When AsH3 on Si(100)(2×1) with a single OH and a single H on each dimer, the OH groups aligned on one side of the row (adsorbed as the whole molecule, 0.85 per square nanometre) is calculated with r2SCAN+rVV10, the net Bader charge on the adsorbate is 0.04 e and the vacuum level shift on adsorption is -0.04 eV.
We ran B2GP-PLYP-D3(BJ)//ωB97X-D3(BJ) on the gas-phase dissociative ionization e⁻ + RhCp(NMe3) → Rh(NMe3) + Cp⁺ + 2 e⁻ (remark: not checked against measurements) and found that its thermochemical threshold energy at 0 K is 11.67 eV.
When He trapped at a vacancy of Si in TiSi2 [Fddd] (He next to 1 Ti, including the vacancy's formation, He taken from He gas, removed Si referred to the pure element) is calculated with r2SCAN+rVV10 on rescaled r2SCAN geometries (remark: not checked against measurements), the solution energy (without zero-point energy) is 3.86 eV and the solution energy (with zero-point energy from r2SCAN) is 3.95 eV.
When Nb at the Al position (Nb_Al) in alpha-alumina (charge +2, atom: Al with 6 O at 1.81 to 2.06 Å, 2.8 Å from the defect) is calculated with DFT-r2SCAN, the Bader charge of Al (ground state) is 2.51 e and the change in the Bader charge of Al (from the perfect crystal) is 0.00 e.
We ran DFT-HSE06 on Cs2Cu5Se4 [Cmcm] (r2SCAN structure, axes a < c < b) and found that its ballistic conductance per area (across the (111) plane) is 0.232 ×10¹⁵ S/m².
We ran DFT-r2SCAN on Zn0.67Mg0.33O in the NaCl (B1) structure with 12.5% gallium on the metal sites and compensating metal vacancies on 6.25% of them (fully relaxed Zn23Mg16Ga6O48 supercell, one special quasi-random structure) (remark: not checked against measurements) and found that its lattice constant a is 4.229 Å.
When gaseous Ru(O)H⁻ (triplet, anion of: hydridooxoruthenium) is calculated with B2GP-PLYP-D3(BJ)//ωB97X-D3(BJ) (remark: a ground state's spin is unsure; spin-contaminated), the electronic energy of the quintet relative to the triplet is 0.14 eV.
When the reaction [C4H7O]* + Hf(NMe2)4 → NMe2* + [C4H7O]Hf(NMe2)3* (Hf(NMe2)4 = tetrakis(dimethylamido)hafnium) at a full inhibitor layer of butanal (bound by butanal → C4H7O* + ½ H2; 4.0 per nm²), less one molecule per cell, on clean (110) surface of tungsten (1.48 nm² of surface per supercell) is calculated with rev-vdW-DF2//r2SCAN+rVV10 (remark: not checked against measurements), the transition-state energy (relative to the separated reactants) is 0.70 eV, the activation barrier (from the adsorbed state) is 1.63 eV and the reaction energy (from the separated reactants to the adsorbed products) is -0.56 eV.